Sc3AlN4 (P21/m); r2SCAN; energy relative to the P2/m order -24.71 meV/atom
Ag2SnBiTe4 (Imma), Imma order with 62% unlike pairs; r2SCAN-L (remark: doubtful: it includes the strain energy of another functional's geometry); energy relative to the P2/m order 52.45 meV/atom
HfPbRb2Se4 (No. 1); HSE06 (remark: doubtful: it includes the strain energy of another functional's geometry); energy relative to the P2/m order -8.107 meV/atom
CrV2TiN4 (No. 65); SOGGA (remark: doubtful: it includes the strain energy of another functional's geometry); energy relative to the P2/m order 8.791 meV/atom
AgCa2SbS4 (No. 74), Imma atomic arrangement with 46% mixed pairs; r2SCAN; energy relative to the P2/m order -0.245 meV/atom
PtTiO4 (No. 113); r2SCAN (remark: doubtful: it includes the strain energy of another functional's geometry); energy relative to the P2/m order 3.043 meV/atom
SnAu4GeSb2 (No. 74), Imma atomic arrangement with 62% mixed pairs; PBEsol (remark: doubtful); energy relative to the P2/m order 0.597 meV/atom
PbSn2HgTe4 (Imma), Imma order with 46% unlike pairs; LDA (remark: doubtful: it includes the strain energy of another functional's geometry); energy relative to the P2/m order 0.020 meV/atom
PtCoSe4 (No. 13); r2SCAN (remark: doubtful: it includes the strain energy of another functional's geometry); energy relative to the P2/m order -1.710 meV/atom
LaScPd2InGa (Cm); r2SCAN-L (remark: doubtful: it includes the strain energy of another functional's geometry); energy relative to the P2/m order 6.237 meV/atom
Y4AsSb2Se (Imma), Imma order with 46% unlike pairs; LDA (remark: doubtful: it includes the strain energy of another functional's geometry); energy relative to the P2/m order -0.117 meV/atom
LaCdSrBaTe4 (No. 74), Imma atomic arrangement with 100% mixed pairs; HSEsol (remark: doubtful: it includes the strain energy of another functional's geometry); energy relative to the P2/m order 11.91 meV/atom